Simulation summary

Zr₄HfAlN₆ (zirconium hafnium aluminum nitride) in C2/m, No. 12, (001) plane strained biaxially by +1%, remaining dimensions unchanged | DFT-r2SCAN | ⟨d_NN⟩: 2.056 angstrom | shortest Zr nearest-neighbour distance: 2.054 angstrom | distance from zirconium to the furthest atom in its first coordination sphere: 2.547 angstrom
Hf5Pt3 in P-4m2, on the lattice of Ti5Pt3 | DFT-r2SCAN | ⟨d_NN⟩: 2.559 angstrom | avg. 1NN shell distance (Hf site): 2.564 angstrom
BaZnGa2In in I-4m2, on the lattice of BaZnGa2Al | DFT-r2SCAN | ⟨d_NN⟩: 2.770 angstrom | average distance from the In site to its 4 nearest neighbors: 2.696 angstrom
VSn₂Pt₂S₁₀ (vanadium tin platinum sulfide) in P-3m1, No. 164, same cell size and shape as VSn₂Pt₂Se₁₀ | rev-vdW-DF2 | ⟨d_NN⟩: 2.525 angstrom | average distance from the S site to its 3 nearest neighbors: 2.526 angstrom
Rh₅Ag₃ intermetallic in Pmm2, No. 25, same cell size and shape as Co₅Ag₃ | DFT-r2SCAN | ⟨d_NN⟩: 2.580 angstrom | average distance from the Rh site to its 12 nearest neighbors: 2.675 angstrom
ScHf2Fe9 in R-3m, +4.5% biaxial strain in the (0001) plane, other dimensions held | DFT-PBEsol | ⟨d_NN⟩: 2.529 angstrom | shortest Hf nearest-neighbour distance: 2.846 angstrom | distance from hafnium to the furthest atom in its first coordination sphere: 3.322 angstrom
Ni2BiSbO8 in Immm, on the lattice of Fe2BiSbO8 | DFT-PBEsol | ⟨d_NN⟩: 1.944 angstrom | average distance from the Ni site to its 6 nearest neighbors: 1.943 angstrom
In₂GaPBi₂ in I-4m2, No. 119, +3.6% shear deformation between [001] and [110] | DFT-r2SCAN | ⟨d_NN⟩: 2.671 angstrom | shortest In nearest-neighbour distance: 2.621 angstrom | distance from indium to the furthest atom in its first coordination sphere: 2.890 angstrom
SbAuF₆ in R-3, No. 148, same cell size and shape as RuAuF₆ | DFT-PBEsol | ⟨d_NN⟩: 1.980 angstrom | average distance from the Sb site to its 6 nearest neighbors: 1.916 angstrom
disodium cyanamide in C2/m, No. 12, (001) plane strained biaxially by +2%, remaining dimensions unchanged | DFT-HSE06 | ⟨d_NN⟩: 1.702 angstrom | shortest N nearest-neighbour distance: 1.233 angstrom | distance from nitrogen to the furthest atom in its first coordination sphere: 1.233 angstrom
Zr₈Rh intermetallic in I4/mmm, No. 139, same cell size and shape as Nb₈Rh | DFT-r2SCAN | ⟨d_NN⟩: 2.786 angstrom | average distance from the Zr site to its 14 nearest neighbors: 3.024 angstrom
Fe₂CoAl₂Ga₂ intermetallic in Fmmm, No. 69, (001) plane strained biaxially by -4.5%, remaining dimensions unchanged | DFT-r2SCAN | ⟨d_NN⟩: 2.327 angstrom | shortest Fe nearest-neighbour distance: 2.327 angstrom | distance from iron to the furthest atom in its first coordination sphere: 2.408 angstrom
PdNi₇Si₈ (palladium nickel silicide) in Cm, No. 8, (010) plane strained biaxially by +2%, remaining dimensions unchanged | DFT-r2SCAN | ⟨d_NN⟩: 2.307 angstrom | shortest Ni nearest-neighbour distance: 2.274 angstrom | distance from nickel to the furthest atom in its first coordination sphere: 2.772 angstrom
CdPt₅Pd₂ intermetallic in I4/mmm, No. 139, +5.4% shear deformation between [001] and [100] | DFT-r2SCAN | ⟨d_NN⟩: 2.713 angstrom | shortest Pd nearest-neighbour distance: 2.684 angstrom | distance from palladium to the furthest atom in its first coordination sphere: 2.889 angstrom
ordered VMoSe₀.₅Te₃.₅ in P3m1, No. 156, same cell size and shape as W₂Mo₂SeTe₇ | rev-vdW-DF2 | ⟨d_NN⟩: 2.684 angstrom | average distance from the V site to its 6 nearest neighbors: 2.690 angstrom
SrRuTeO₆ in P312, No. 149, (0001) plane strained biaxially by -2.25%, remaining dimensions unchanged | DFT-HSE06 | ⟨d_NN⟩: 1.983 angstrom | shortest O nearest-neighbour distance: 1.912 angstrom | distance from oxygen to the furthest atom in its first coordination sphere: 1.965 angstrom